First-principles data

formula	space group	functional	remark	formation energy [eV atom⁻¹]	measured
α-tungsten monoboride	I4₁/amd	r2SCAN+SOC	doubtful: it includes the strain energy of another functional's geometry	-0.36	formation enthalpy -0.326 eV/atom (α, tetragonal Bg α-MoB-type, 298 K)
WRhPt3Ni	Cmcm	r²SCAN	-	-0.15	-